formula & space group & method & reciprocal of the direction-averaged inverse hole effective mass [m0] \\
\hline
CaLaPTe & R3m & AM05+U & 0.363 \\